crystal  system  functional  remark  adsorption energy (negative if bound) [eV]
TiCl4 adsorbed on amorphous HfO2 with 6.7 F per nm²  coverage 0.84 per nm², intact  RPA+rSE@PBEsol//r²SCAN+rVV10  not checked against measurements; one small patch, and a learned potential made the glass; the surface is metastable, as it has a lower form; a bond of the surface opens  -1.46
CH<sub>4</sub> on am-SiO<sub>2</sub> with a surface Si-CH<sub>3</sub> concentration of 4.1×10¹⁴ cm⁻²  coverage 0.69 per nm², intact  r²SCAN+rVV10  not checked against measurements; one small patch, and a learned potential made the glass  -0.20
EtCOOH adsorbed on Ru(0001), with a quarter layer of O in hcp hollows (2×2)  coverage 0.99 per nm², intact  r²SCAN+rVV10  not checked against measurements  -1.48
MoO<sub>2</sub> on the (110) surface of molybdenum precovered with 7.1 carbon atoms per nm²  1.12 nm² cell  RPBE//rev-vdW-DF2  the same calculation in rev-vdW-DF2 missed its lab check on clean surfaces; the surface itself rearranges; the layer rearranges into a higher form than its reference, and a lower one may exist; the layer has a lower arrangement that the search missed; the search may have missed a lower arrangement of the layer; may include a further rebuilding of the surface  -6.29